With r²SCAN, we obtain for trigonal PbB2O3F2 in #157 a calculated electronic band gap Eg in the nonpolar reference state of 4.86 eV.

With r²SCAN and r²SCAN+rVV10, we obtain for trigonal W2MoTe6 in #156 a largest EO figure of merit n³r of 6.41 pm/V and a largest electro-optic n³r normalised to the permittivity along the field of 0.93 pm/V.

With r²SCAN+U, we obtain for monoclinic SrFe2(SeO3)4 in #10 (600 K) a κL of 1.8 W/m·K, a monoisotopic lattice thermal conductivity of 1.8 W/m·K, a lattice thermal conductivity of a polycrystal with 100 nm grains of 1.6 W/m·K, a thermal diffusivity due to phonons of 0.69 mm²/s, an isochoric heat capacity Cv of 2.63 MJ/(m³ K) and a specific-heat-weighted anharmonic phonon linewidth in percent of frequency of 5.7.

With r²SCAN+U, we obtain for rhombohedral CaCrF6 in #148 a phonon free energy Fph(50 K) of 54 meV/atom, a phonon free energy Fph(100 K) of 51 meV/atom, a phonon free energy Fph(200 K) of 38 meV/atom, a phonon free energy Fph(298 K) of 17 meV/atom, a phonon free energy Fph(600 K) of -88 meV/atom and a phonon free energy Fph(1000 K) of -283 meV/atom.

Calculations on tetragonal Pt3Sb in #139 with HSE06+SOC yield an intrinsic carrier conc. (T = 300 K) of 9.7e+20 per cm³, an intrinsic carrier conc. (T = 600 K) of 9.9e+20 per cm³ and an intrinsic carrier conc. (T = 900 K) of 1e+21 per cm³.

With r²SCAN, we obtain for hexagonal rubidium calcium carbonate fluoride in #189 an electron Fröhlich coupling constant of 4.49, a polaron binding energy for electrons of 191 meV, a polaron effective mass m*p (electron) of 1.8 m0, a Fröhlich α (holes) of 13.2 and a mean LO phonon frequency ωLO of 40 meV.

With r²SCAN, we obtain for YCoB2 in Pnma a √⟨u²⟩ per Cartesian component for Y at 298 K of 0.059 Å, a √⟨u²⟩ per Cartesian component for Co at 298 K of 0.063 Å and a √⟨u²⟩ per Cartesian component for B at 298 K of 0.068 Å.

With r²SCAN+SOC, we obtain for electrons in MgTa2S4 in Imm2 (remark: The undoped crystal's own electrons and holes change the coefficient by 10 μV/K or more up to 10¹⁸ per cm³ at 300 K, up to 10¹⁹ at 600 K and up to 10²⁰ at 900 K, and the second set's often at heavier doping and lower temperature too. Those values hang on the gap, and on giving electrons and holes the same relaxation time. r2SCAN usually makes a gap too narrow. HSE06 gives these bands a gap of 0.48 eV) a thermopower S with 1e+18 carriers/cm³ at 900 K of -61 μV/K, a thermopower S with 1e+19 carriers/cm³ at 900 K of -116 μV/K, a thermopower S with 1e+20 carriers/cm³ at 900 K of -263 μV/K and a thermopower S with 1e+21 carriers/cm³ at 900 K of -125 μV/K.

Calculations on tetragonal GaTiSbO6 in #102 (600 K) with r²SCAN yield a grain-interior phonon thermal conductivity parallel to a at 100 nm grain size of 4.8 W/m·K, a b-axis lattice thermal conductivity of a single 100 nm grain of 4.8 W/m·K and a lattice thermal conductivity κL of an individual 100 nm crystallite along the c axis of 5.0 W/m·K.

Calculations on half-Heusler NbIrGe in F-43m with r²SCAN+SOC (remark: The undoped crystal's own electrons and holes change the coefficient by 10 μV/K or more up to 10¹⁹ per cm³ at 900 K, and the second set's often at heavier doping and lower temperature too. Those values hang on the gap, and on giving electrons and holes the same relaxation time. HSE06 gives these bands a gap of 1.27 eV) yield an intrinsic Seebeck coefficient at 600 K with DOS scattering of -690 μV/K and an intrinsic Seebeck coefficient at 900 K with DOS scattering of -469 μV/K.

With r²SCAN, we obtain for La4Zr3O12 in P-1 a high-frequency relative permittivity of 4.36, a lattice contribution to the static dielectric constant of 18.1, an index of refraction (n) of 2.09, a double refraction of 0.056, a below-bandgap Fresnel reflectance of 0.124 and an electronic polarizability volume of 35.9 Å³ per formula unit.

In the lab, AlF3 (R-3c) shows a formation enthalpy of -1499 kJ/mol (298 K, fluorine bomb calorimetry). Calculations on t-aluminium fluoride with r²SCAN yield a ΔHf of -3.8 eV atom⁻¹.

Calculations on rhombohedral CrZr6I12 in #148 with r²SCAN+rVV10 and r²SCAN yield a Fröhlich α (holes) of 2.15, a polaron binding energy Ep (holes) of 51 meV and a mean LO phonon frequency ωLO of 23 meV.

Calculations on Ba2CaB6O12 in R-3 with r²SCAN yield a maximum polar LO phonon wavenumber of 1525 cm^-1.

With r²SCAN, we obtain for cubic Dy4NiGa12 in #229 an ωp of 3.4 eV, a root mean square electron velocity on the Fermi surface of 0.66 ×10⁶ m/s, an electron–phonon coupling-weighted log-average phonon energy ħω_log of 14 meV, a λ-weighted rms phonon frequency √⟨ω²⟩ of 16 meV, a λ⟨(ħω)²⟩ of 65 meV² and an energy below which phonons contribute 50% of the EPC constant λ of 14 meV.

Calculations on monoclinic Na2ZnGeO4 in #7 with r²SCAN yield a highest linear electro-optical (Pockels) coefficient of 0.87 pm/V, a largest EO figure of merit n³r of 4.26 pm/V and a largest electro-optic n³r normalised to the permittivity along the field of 0.65 pm/V.

Calculations on monoclinic Sb2Te5 in #12 with r²SCAN+SOC (remark: The undoped crystal's own electrons and holes change the coefficient by 10 μV/K or more up to 10¹⁹ per cm³ at 600 K and up to 10¹⁹ at 900 K, and the second set's often at heavier doping and lower temperature too. Those values, of which some even have their sign reversed, hang on the gap, and on giving electrons and holes the same relaxation time. r2SCAN usually makes a gap too narrow. HSE06 gives these bands a gap of 0.49 eV) yield an intrinsic carrier conc. (T = 300 K) of 2.1e+16 per cm³, an intrinsic carrier conc. (T = 600 K) of 1.4e+18 per cm³ and an intrinsic carrier conc. (T = 900 K) of 8.3e+18 per cm³.

Calculations on Ba2Cu2HfS5 in C2/m with r²SCAN yield a √⟨u²⟩ per Cartesian component for Ba at 0 K of 0.041 Å, a √⟨u²⟩ per Cartesian component for Cu at 0 K of 0.051 Å, a √⟨u²⟩ per Cartesian component for Hf at 0 K of 0.035 Å and a √⟨u²⟩ per Cartesian component for S at 0 K of 0.051 Å.

With r²SCAN+rVV10, we obtain for monoclinic Sr2Ca3As4 in #14 an RMS atomic displacement (Sr, a axis, 298 K) of 0.113 Å, a √⟨u_b²⟩ of Sr at 298 K of 0.106 Å, a square root of the c-axis mean-square displacement (MSD) of Sr at 298 K of 0.102 Å, an RMS atomic displacement (Ca, a axis, 298 K) of 0.103 Å, a √⟨u_b²⟩ of Ca at 298 K of 0.100 Å and a square root of the c-axis mean-square displacement (MSD) of Ca at 298 K of 0.105 Å.

In the lab, ZrO2 (P21/c) shows a formation enthalpy of -1100 kJ/mol (monoclinic, 298 K). With r²SCAN, we obtain for monoclinic ZrO2 in P21/c a ΔHf of -3.7 eV atom⁻¹.

Calculations on hexagonal YIr3B2 in #191 with PBEsol+SOC yield a superconducting energy gap of 0.71 meV, a relative width of the superconducting gap distribution of 84 %, a λL of 65 nm, a superconducting coherence length of 83 nm, a phonon-enhanced Sommerfeld coefficient of 8.4 mJ/(K² mol of formula units) and an electronic density of states N(EF) for both spin directions of 0.32 per eV per atom.

Calculations on MgH2P2O6·4H2O in P-1 with r²SCAN+rVV10 yield a Mg-projected mean phonon frequency of 326 cm^-1, a H-projected mean phonon frequency of 1670 cm^-1, a P-projected mean phonon frequency of 594 cm^-1 and an O-projected mean phonon frequency of 450 cm^-1.

With r²SCAN+rVV10, we obtain for tetragonal FeVSe2 in #115 (300 K) (remark: metallic, and in good metals electrons carry most of the heat; the lattice part leaves out scattering by electrons, so may be too high) an a-axis phonon thermal conductivity κph of 14 W/m·K, a lattice thermal conductivity along the b axis of 14 W/m·K and a lattice thermal conductivity along the c axis of 1.9 W/m·K.

Calculations on UO2(H2AsO4)2·H2O in C2/c with HSE06 yield a high-frequency relative permittivity of 2.85, an index of refraction (n) of 1.69, a double refraction of 0.061, a below-bandgap Fresnel reflectance of 0.066 and an electronic polarizability volume of 19.0 Å³ per formula unit.

Calculations on BaMg3Sn2 in C2/m (at 300 K) with r²SCAN yield a third- to second-order force ratio F3/F2 in percent at classical thermal displacements of 22, a percent of heat-carrying phonon scattering due to four-phonon processes of 7 and a percentage contribution of tunneling to thermal conductivity of 5.

Calculations on tetragonal Y2MgCu2 in #127 with r²SCAN yield a resistivity at 300 K with current parallel to a of 45 μΩ-cm and a ρc(300 K) of 47 μΩ-cm.

Calculations on trigonal RhSF in #156 with HSE06 yield a high-frequency relative permittivity of 7.24, an index of refraction (n) of 2.69, a double refraction of 1.097, a below-bandgap Fresnel reflectance of 0.210 and an electronic polarizability volume of 7.22 Å³ per formula unit.

Calculations on orthorhombic Cu2SiSeS2 in #44 with r²SCAN+SOC (remark: The undoped crystal's own electrons and holes change the coefficient by 10 μV/K or more up to 10¹⁹ per cm³ at 600 K and up to 10²⁰ at 900 K, and the second set's often at heavier doping and lower temperature too. Those values, of which some even have their sign reversed, hang on the gap, and on giving electrons and holes the same relaxation time. r2SCAN usually makes a gap too narrow. HSE06 gives these bands a gap of 1.26 eV) yield an intrinsic σ/τ along c at 300 K of 9.5e-05 ×10¹⁸ per Ω m s, an intrinsic σ/τ along c at 600 K of 0.031 ×10¹⁸ per Ω m s and an intrinsic σ/τ along c at 900 K of 0.27 ×10¹⁸ per Ω m s.

Calculations on orthorhombic silver sulphide in #18 with r²SCAN+rVV10 yield a √⟨u²⟩ per Cartesian component for Ag at 298 K of 0.150 Å and a √⟨u²⟩ per Cartesian component for S at 298 K of 0.126 Å.

Calculations on rhombohedral cesium iodate in #160 with r²SCAN yield a centre of the most intense infrared absorption band of 740 cm^-1, an IR intensity of the most intense mode of 1347 km/mol, a total integrated IR intensity of 1915 km/mol and a maximum polar LO phonon wavenumber of 806 cm^-1.

With r²SCAN, we obtain for Ca2Mg5Si8O22F2 in C2/m a Ca-projected mean phonon frequency of 214 cm^-1, a Mg-projected mean phonon frequency of 344 cm^-1, a Si-projected mean phonon frequency of 598 cm^-1, an O-projected mean phonon frequency of 527 cm^-1 and a F-projected mean phonon frequency of 299 cm^-1.

With r²SCAN+U, we obtain for tetragonal NiCo2F6 in #136 a Ni-projected mean phonon frequency of 235 cm^-1, a Co-projected mean phonon frequency of 223 cm^-1 and a F-projected mean phonon frequency of 303 cm^-1.